Calculations on a Zn atom (bonded to 4 O; 2.93 Å from the defect) at interstitial H (charge -1; as a hydroxyl; nearest metals Ga at 2.3 Å, Zn at 2.4 Å, In at 2.6 Å, Zn at 2.9 Å and In at 3.0 Å) in a-InGaZnO₄ (low density, 4.75 g/cc) with LAK on r2SCAN geometries (remark: such values missed their lab check; a learned potential made the glass; metals trap two of the electrons, and in HSE06 such forms are almost never as stable as charge +1; the sign means little, as η is near 1) yield a C_Q(⁶⁷Zn) of 9.1 MHz.